HSE06 hybrid DFT run on ZB GaAs, interstitial iron (Fe_i), charge +1, spin 3/2, about C3v symmetry, nucleus: As with 4 Ga at 2.47 to 2.53 Å and 1 Fe at 2.78 Å, 2.78 Å from the atom with the most spin, mean of 3 alike (remark: the isotropic part lacks core polarization; in a test radical the isotropic part was over 25% off the all-electron value) finished: ⁷⁵As principal hyperfine coupling constant of smallest magnitude = 27.0 MHz, ⁷⁵As hyperfine principal component A2 (ordered by magnitude) = 27.7 MHz, ⁷⁵As principal hyperfine coupling constant of largest magnitude = 32.6 MHz